DFT results

compound  symmetry  system  functional  calculated band gap [eV]  observed
tetragonal AgPN2  I-42d, tetragonal  -  ωB97X  8.53  -
Ca2VAsO7  Cm  -0.5% uniaxial strain along [100]  DD-r2SCANH  7.00  -
cubic dicalcium germanide  Fm-3m, cubic  ε_biax = +0.75% in the (001) plane  LC-ωPBE  4.82  -
hexagonal LiVTe2  P6_3/mmc, hexagonal  with the lattice vectors of LiNbTe2  MS-B86bl  0.28  -
tetragonal NaLi2KI4  I-42m, tetragonal  -  mBEEF  4.69  -
monoclinic NbSi3C4  Cm, monoclinic  -  HSE  0.00  -
trigonal lanthanum oxyselenide  P-3m1, trigonal  external pressure of 2 GPa  revTPSS  2.47  -
monoclinic thallium hexafluoroantimonate  C2/m, monoclinic  biaxially strained by +1% in the (001) plane, cell otherwise fixed  HSE  5.42  -
tetragonal LiCa2NSe  P4/mmm, tetragonal  -  r2SCAN+D3(BJ)-ATM  1.17  -
monoclinic silver(I) carbonate  -  -  HSE  1.90  band gap = 2.5 eV (monoclinic)
cubic Li2TlSb  Fm-3m, cubic  -  r2SCAN+D3(BJ)  0.44  -
monoclinic Ag2Ga2S3Te  C2, monoclinic  ε_biax = -1.5% in the (001) plane  GGA-PBEsol  0.81  -
rhombohedral ZrSi2N4  R3m, rhombohedral  -  mBJ  2.83  -
hexagonal LuInS2  P6_3/mmc, hexagonal  -  mBEEF  1.05  -
trigonal Cd4SSe2Te  P3m1, trigonal  -  GGA-PBEsol  0.00  -
triclinic BaSrC4  P-1, triclinic  -  GW (G₀W₀@r2SCAN)  4.22  -
monoclinic Pb4STe3  C2/m, monoclinic  -  r2SCAN+rVV10  0.92  -
orthorhombic copper germanium telluride  Imm2, orthorhombic  -  HSE  0.00  -
Zn2HgO3  C2/m  -  HSE  2.12  -
tetragonal zinc tantalate  P4_2/mnm, tetragonal  -  HSE  4.50  ZnTa2O6 (Pbcn): band gap = 4.36 eV
tetragonal Rh5Co  P4/mmm, tetragonal  external pressure of 6 GPa  vdW-DF2  0.00  -
cubic Ag3TaSe4  P-43m, cubic  -  r²SCAN  1.88  -
rhombohedral MgZn6S7  R3m, rhombohedral  -  HSE  3.42  -
tetragonal Y4ZnAl  P4/mmm, tetragonal  -  GGA-PBEsol  0.00  -